Calculations on orthorhombic Ir3Ni in Imm2 with DFT (r2SCAN) yield a saturation magnetisation μ_0M_s of 0.42 T and a Fermi-level spin polarization of -34 %.
With DFT (r2SCAN), we obtain for trigonal Nb2PuRb3O8 in P-3m1 a saturation magnetisation μ_0M_s of 0.22 T.